First-principles data

Calculations on CdZn2Se2Te (Cm) with r2SCAN yield a unit-cell parameter a of 13.92 Å, a b-axis length of 4.218 Å and a lattice parameter c of 12.00 Å.